DFT results

[HSE06] HfSiO4 (hafnium(IV) silicate) (I4_1/amd, tetragonal), Al-B pair (Al(Si)–B(Si)), charge -1, spin 1/2, about Cs symmetry, nucleus: O with 1 B at 1.62 Å and 2 Hf at 2.31 to 2.36 Å, with the most spin: net p spin on the atom (in its PAW sphere) = 0.679 electrons
[r²SCAN+rVV10] glassy SiO_x at x = 1.75 (Si40O70 structural model), one triplet O2 molecule, most stable site in a single supercell, center 3.26 Å from the nearest unperturbed host atom, shortest guest–host distance d(O–O) = 3.21 Å, static (remark: the glass is a bond-switching model; the search can miss sites where the gas takes an electron or reacts): harmonic wavenumber of the guest with the glass held still (highest mode) = 1630 cm-1, harmonic wavenumber of the guest with the glass held still (2nd highest mode) = 80 cm-1, harmonic wavenumber of the guest with the glass held still (3rd highest mode) = 70 cm-1, harmonic wavenumber of the guest with the glass held still (4th highest mode) = 50 cm-1, harmonic wavenumber of the guest with the glass held still (5th highest mode) = 30 cm-1